Calculated properties

LaPt2Al3 in P6/mmm by PBEsol → resistivity ρ at 300 K 26 μΩ·cm
C15b MgCu4Sn by rSCAN (remark: doubtful: it includes the strain energy of another functional's geometry) → ΔEf -0.1 eV/atom